| Crystal | Symmetry | System | Method | Remark | Result |
|---|---|---|---|---|---|
| gaseous Sn(dmae)2 | - | name: bis(2-dimethylaminoethoxo)tin | G0W0@ωB97X-D3(BJ)//ωB97X-D3(BJ) | not checked against measurements | binding energy of occupied level 14 (counted from the highest, with levels of like energy grouped) 15.1 eV; binding energy of occupied level 15 (counted from the highest, with levels of like energy grouped) 15.8 eV; binding energy of occupied level 16 (counted from the highest, with levels of like energy grouped) 16.6 eV; binding energy of occupied level 17 (counted from the highest, with levels of like energy grouped) 19.0 eV; binding energy of occupied level 18 (counted from the highest, with levels of like energy grouped) 20.8 eV; binding energy of occupied level 19 (counted from the highest, with levels of like energy grouped) 23.3 eV |
| clean 2×1 Si(001) with all top-layer sites occupied by arsenic | - | neutral Te atom on Si's site, periodic surface cell, 2.36 nm² | r²SCAN+rVV10 | includes a rearrangement of the surface | mean length of the Te atom's bonds to the host (in the third atomic layer (under a dimer row)) 2.56 Å; mean length of the Te atom's bonds to the host (in the fourth atomic layer (between the dimer rows)) 2.63 Å |
| H interstitial in an amorphous Sn-Zn mixed oxide (Sn:Zn = 1:1 by moles of metal) | - | - | HSE06 (relaxed in HSE06) | a learned potential made the glass; not checked against measurements; the RPA puts such levels lower in energy | standard deviation over samples of the transition level (+1/-1, between each charge's most stable site, counting only the hydride at -1) 0.08 eV |
| bare rutile TiO2(110) | - | ordered monolayer of the phosphonic acid C10H6F17O3P (R-PO(OH)2 → RPO3H* + H*, R = 1H,1H,2H,2H-perfluorodecyl, H* on a surface anion), 2.61 molecules per nm², 1 per cell | rev-vdW-DF2 | this kind of calculation missed its lab check; sensitive to the slab's thickness; such tilts were far too large | tilt of the tails from the surface normal 51 degrees |
| Al7BN8 | Cm | Pd_{B} defect, ordered alloy, chemical potentials referenced to the elemental phases | DFT-HSE06 | a hybrid suits this metal reservoir poorly; not checked against measurements | formation energy with Fermi level in mid gap 3.46 eV; most stable charge with Fermi level in mid gap -1 e; formation energy with Fermi level at valence band top (charge +1) 3.20 eV; formation energy with Fermi level at valence band top (charge 0) 4.16 eV; formation energy with Fermi level at valence band top (charge -1) 5.99 eV; formation energy with Fermi level at valence band top (charge -2) 8.75 eV |
| amorphous La2Si2O7 | - | reaction La-O + H2 → La-H + H-O of one molecule with one La-O bond, at one 2.43 Å bond picked as typical, with the attacked La bonded to 8 O, and the leaving O to 1 Si and 2 La at angles of 108° and 157° to the bond | PBE0-D3(BJ) on r²SCAN+rVV10 geometries | barely checked against measurements; a learned potential made the glass; other bonds change too; probably about 0.2 eV too low, to judge by coupled cluster on molecules; the search is unsure in glasses with a metal; includes the molecule's move from another atom, where it may react more easily; the attacked bond doesn't fully break | activation barrier (from the molecule's lowest state beside the bond) 1.41 eV |
| non-crystalline Ga-Zn oxide of metal composition Ga:Zn = 1:5 | - | O atom (neighbours Zn at 1.89 Å (which has 4 O), Ga at 1.90 Å (5 O), Zn at 1.94 Å (4 O); 3.5 Å from the defect) at an O vacancy (charge 0; the missing O was bonded to 1 Ga and 3 Zn; nearest metals Zn at 1.6 Å, Ga at 1.6 Å, Zn at 2.4 Å, Zn at 2.4 Å and Ga at 3.2 Å), 1 eV line broadening, absolute energy scale set by the measured peak of ZnO | r²SCAN with half a core hole | such values missed their lab check; a learned potential made the glass | onset of the O K-edge absorption (where the cross-section reaches 0.25 Mb) 531.56 eV; centroid of the O K-edge absorption (over 528 to 548 eV) 539.11 eV; peak energy of the O K-edge absorption (1st of 4 peaks) 536.4 eV; peak energy of the O K-edge absorption (2nd of 4 peaks) 539.7 eV; peak energy of the O K-edge absorption (3rd of 4 peaks) 542.4 eV; peak energy of the O K-edge absorption (4th of 4 peaks) 546.8 eV |
| zinc-blende ZnS | F-43m | Ge on Zn's site, net spin 0 μB at charge +2 and 1 μB at charge +1 | DD-r²SCAN | such barriers missed their lab check, and real ones can be far lower | Marcus capture barrier (electron capture at charge +2) 0.40 eV; classical capture barrier from the configuration-coordinate curves (hole capture at charge +1) 0.42 eV; Marcus capture barrier (hole capture at charge +1) 0.31 eV |
| gallium nitride (GaN) | - | Sn_{Ga}-V_{N} pair, charge +1, spin 1/2, about C1 symmetry, nucleus: Sn with 3 N at 2.10 to 2.13 Å, part of the defect, 3.04 Å from the atom with the most spin | DD-PBE0 on HSE06 geometries | - | net spin on the atom (in its Voronoi cell) 0.124 electrons |
| H interstitial close to the Si(001)/HfO2 interface | - | 0.1 Å into the amorphous HfO2 from interface 2, the lower (001) face of Si against HfO2, bonded to 1 O at charge +1, bonded to 1 H at charge -1, Fermi level at the VBM of Si, against H2 molecules | DFT-r2SCAN | one site in one model; its depth differs with its charge; not checked against measurements | formation energy (charge +1) -0.34 eV |
| alpha-Al2O3 | - | F_{O}-Zn_{Al} pair, defect charge of -2 | DFT-r2SCAN | - | Bader charge of Al (one atom 1.9 Å from the defect's centre) 2.51 e; Bader charge of Al (one atom 2.1 Å from the defect's centre) 2.50 e; Bader charge of Al (one atom 2.4 Å from the defect's centre) 2.37 e; Bader charge of O (one atom 2.5 Å from the defect's centre) -1.65 e; Bader charge of O (mean over 2 atoms 2.6 Å from the defect's centre) -1.62 e; Bader charge of O (one atom 2.7 Å from the defect's centre) -1.68 e |
| amorphous HfO2 with 6.7 OH per nm² | - | N atom (in C8H24N4Ta; bonded to 2 C and Ta; one of 3 alike) of the adsorbed product of the step O-H* + Ta(NMe2)5 → O-Ta(NMe2)4* + HNMe2, coverage 0.84 per nm² | r²SCAN+rVV10 | one small patch, and a learned potential made the glass; the product may have lower forms | shortest bond length N-C 1.45 Å; longest bond length N-C 1.46 Å; bond length N-Ta 2.02 Å; height above the adsorbate-free surface's top heavy atom 0.9 Å |